Simulation summary

Crystal; Symmetry; System; Theory; Mean separation of the defect's silicon atom from 3 neighbouring oxygen atoms [Å]
m-hafnium oxide; -; Si–Ta defect pair (Si(Hf)–Ta(Hf)), charge +1, C1 symmetry; PBEsol at r²SCAN's lattice; 1.680
theta-Al2O3; C2/m; Hf on Al's site next to Si on Al's site, charge 0, Cs symmetry; RPBE at r²SCAN's lattice; 1.729